{"formula": "Hf3PtS3Se5", "sg": "No. 156", "xc": "r²SCAN+rVV10", "hole mass (harmonic mean over directions) [m_e]": 0.284}